Calculated properties

B2GP-PLYP-D3(BJ)//ωB97X-D3(BJ) predicts that the gas-phase dissociative electron attachment e⁻ + ZnCl(iPr-amd) → Zn(iPr-amd) + Cl⁻ (iPr-amd: N,N'-diisopropylacetamidinato) (remark: not checked against measurements) has a minimum energy thermochemically required for the reaction at 0 K of 1.15 eV.
PBE0-D3(BJ)//ωB97X-D3(BJ) predicts that the gas-phase dissociative electron attachment e⁻ + Si(vinyl)F3 → SiF3 + C2H3⁻ (remark: not checked against measurements) has a minimum energy thermochemically required for the reaction at 0 K of 3.94 eV.
B2GP-PLYP-D3(BJ)//ωB97X-D3(BJ) gives the gas-phase dissociative ionization e⁻ + CuCp(C2H4) → Cu(C2H4)⁺ + Cp + 2 e⁻ (remark: not checked against measurements) a minimum energy thermochemically required for the reaction at 0 K of 9.90 eV.
ωB97M-V//ωB97X-D3(BJ) predicts that dissociative ionization of gaseous Pt(PF₃)₄ to Pt(PF₃)₃⁺ + PF₃ + 2e⁻ by electron impact (remark: not checked against measurements) has a minimum energy thermochemically required for the reaction at 0 K of 9.66 eV.
ωB97M-V//ωB97X-D3(BJ) gives the dipolar dissociation (DD) channel e⁻ + ZnCl(OH) → Cl⁻ + [Zn(OH)]⁺ + e⁻ (gas phase) (remark: not checked against measurements) a minimum energy thermochemically required for the reaction at 0 K of 9.56 eV.
ωB97M-V//ωB97X-D3(BJ) gives the gas-phase dissociative electron attachment e⁻ + GaHMe2 → GaHMe + CH3⁻ (remark: not checked against measurements) a minimum energy thermochemically required for the reaction at 0 K of 3.18 eV.
r2SCAN-D4//ωB97X-D3(BJ) predicts that the EI fragmentation SnCl₃(NH₂) + e⁻ → [NH₂]⁺ + SnCl₃ + 2e⁻ (gas phase) (remark: not checked against measurements) has a minimum energy thermochemically required for the reaction at 0 K of 13.85 eV.
CCSD(T)//ωB97X-D3(BJ) gives the gas-phase dissociative ionization e⁻ + Si(nPr)Cl3 → SiCl3⁺ + nPr + 2 e⁻ (remark: not checked against measurements) a minimum energy thermochemically required for the reaction at 0 K of 11.77 eV.
PBE0-D3(BJ)//ωB97X-D3(BJ) gives the gas-phase dissociative ionization e⁻ + Ni(CO)3(py) → Ni(CO)2(py)⁺ + CO + 2 e⁻ (py: pyridine) (remark: not checked against measurements; the double hybrid and the other functionals disagree) a minimum energy thermochemically required for the reaction at 0 K of 7.36 eV.
r2SCAN-D4//ωB97X-D3(BJ) gives the gas-phase dissociative ionization e⁻ + SiHClI2 → SiHClI⁺ + I + 2 e⁻ (remark: not checked against measurements) a minimum energy thermochemically required for the reaction at 0 K of 10.62 eV.
PBE0-D3(BJ)//ωB97X-D3(BJ) gives the gas-phase dissociative ionization e⁻ + AlCl3(SMe2) → AlCl2(SMe2)⁺ + Cl + 2 e⁻ (remark: not checked against measurements) a minimum energy thermochemically required for the reaction at 0 K of 11.20 eV.
ωB97M-V//ωB97X-D3(BJ) gives the gas-phase dissociative electron attachment e⁻ + GeHMe2 → GeHMe⁻ + CH3 (remark: not checked against measurements) a minimum energy thermochemically required for the reaction at 0 K of 1.37 eV.
PBE0-D3(BJ)//ωB97X-D3(BJ) gives the dipolar dissociation (DD) channel e⁻ + InCl₃(AsH₃) → Cl⁻ + [InCl₂(AsH₃)]⁺ + e⁻ (gas phase) (remark: not checked against measurements) a minimum energy thermochemically required for the reaction at 0 K of 7.33 eV.
ωB97M-V//ωB97X-D3(BJ) predicts that the gas-phase dissociative electron attachment e⁻ + Si(SiH3)F3 → SiF3 + SiH3⁻ (remark: not checked against measurements) has a minimum energy thermochemically required for the reaction at 0 K of 2.15 eV.
CCSD(T)//ωB97X-D3(BJ) gives the gas-phase dissociative electron attachment e⁻ + AsF2Br → AsFBr + F⁻ (remark: not checked against measurements) a minimum energy thermochemically required for the reaction at 0 K of 1.39 eV.
CCSD(T)//ωB97X-D3(BJ) gives the gas-phase electron-impact dissociative ionization MoCl₄I + e⁻ → I⁺ + MoCl₄ + 2e⁻ (remark: not checked against measurements; some of this molecule's thresholds have a large triples correction; includes a large, rough spin-orbit shift) a minimum energy thermochemically required for the reaction at 0 K of 10.90 eV.
B2GP-PLYP-D3(BJ)//ωB97X-D3(BJ) predicts that the gas-phase dissociative electron attachment e⁻ + SiEt3Cl → SiEt2Cl⁻ + C2H5 (remark: not checked against measurements) has a minimum energy thermochemically required for the reaction at 0 K of 2.19 eV.
PBE0-D3(BJ)//ωB97X-D3(BJ) predicts that electron-induced dipolar dissociation (DD) of an isolated ZrI molecule into Zr⁺ and I⁻ (remark: not checked against measurements; a ground state's spin is unsure; an atom's spin-orbit lowering may be too small) has a minimum energy thermochemically required for the reaction at 0 K of 6.98 eV.
PBE0-D3(BJ)//ωB97X-D3(BJ) gives the gas-phase ion-pair formation e⁻ + SiF2BrI → SiFBrI⁺ + F⁻ + e⁻ (remark: not checked against measurements) a minimum energy thermochemically required for the reaction at 0 K of 10.85 eV.
CCSD(T)//ωB97X-D3(BJ) gives the MoFCl⁻ + F dissociation channel of electron attachment to an isolated MoF₂Cl molecule (remark: not checked against measurements) a minimum energy thermochemically required for the reaction at 0 K of 3.35 eV.
r2SCAN-D4//ωB97X-D3(BJ) gives the gas-phase DEA reaction SiCl₂Br₂ + e⁻ → SiCl₂Br + Br⁻ (remark: not checked against measurements) a minimum energy thermochemically required for the reaction at 0 K of 0.43 eV.
r2SCAN-D4//ωB97X-D3(BJ) gives the gas-phase dissociative electron attachment e⁻ + GaHMe → GaH + CH3⁻ (remark: not checked against measurements) a minimum energy thermochemically required for the reaction at 0 K of 1.64 eV.
B2GP-PLYP-D3(BJ)//ωB97X-D3(BJ) predicts that the gas-phase dissociative electron attachment e⁻ + MoCpH(CO) → MoH(CO)⁻ + Cp (remark: not checked against measurements; a ground state's spin is unsure; spin-contaminated) has a minimum energy thermochemically required for the reaction at 0 K of 3.55 eV.
CCSD(T)//ωB97X-D3(BJ) gives the gas-phase electron-impact dissociative ionization e + AlCl₂(OSiH₃) → AlCl(OSiH₃)⁺ + Cl + 2e (remark: not checked against measurements) a minimum energy thermochemically required for the reaction at 0 K of 12.46 eV.
CCSD(T)//ωB97X-D3(BJ) predicts that the gas-phase dissociative ionization e⁻ + styrene → Ph⁺ + C2H3 + 2 e⁻ has a minimum energy thermochemically required for the reaction at 0 K of 13.17 eV.
r2SCAN-D4//ωB97X-D3(BJ) predicts that the gas-phase ion-pair formation e⁻ + TiCp(OH)2 → TiCp(OH)⁺ + OH⁻ + e⁻ (remark: not checked against measurements) has a minimum energy thermochemically required for the reaction at 0 K of 9.39 eV.
PBE0-D3(BJ)//ωB97X-D3(BJ) predicts that the HfF⁻ + O dissociation channel of electron attachment to an isolated HfOF molecule (remark: not checked against measurements) has a minimum energy thermochemically required for the reaction at 0 K of 7.08 eV.
PBE0-D3(BJ)//ωB97X-D3(BJ) predicts that the gas-phase dissociative electron attachment e⁻ + Htriaz → (CH3)2CHNNNH + iPr⁻ (parent molecule: 1,3-diisopropyltriazene) (remark: not checked against measurements) has a minimum energy thermochemically required for the reaction at 0 K of 3.45 eV.
PBE0-D3(BJ)//ωB97X-D3(BJ) gives the gas-phase dissociative ionization e⁻ + WCl3Br → WCl3⁺ + Br + 2 e⁻ (remark: not checked against measurements; a ground state's spin is unsure) a minimum energy thermochemically required for the reaction at 0 K of 11.48 eV.
PBE0-D3(BJ)//ωB97X-D3(BJ) gives the gas-phase dissociative electron attachment e⁻ + SiMe2(SiMe3) → SiMe2⁻ + SiMe3 (remark: not checked against measurements) a minimum energy thermochemically required for the reaction at 0 K of 1.97 eV.
CCSD(T)//ωB97X-D3(BJ) predicts that the gas-phase dissociative electron attachment e⁻ + SiMe2(NMe2)2 → SiMe2(NMe2) + NMe2⁻ (remark: not checked against measurements) has a minimum energy thermochemically required for the reaction at 0 K of 3.65 eV.
CCSD(T)//ωB97X-D3(BJ) predicts that the dipolar dissociation (DD) channel e⁻ + InBr₂I → I⁻ + [InBr₂]⁺ + e⁻ (gas phase) (remark: not checked against measurements) has a minimum energy thermochemically required for the reaction at 0 K of 7.44 eV.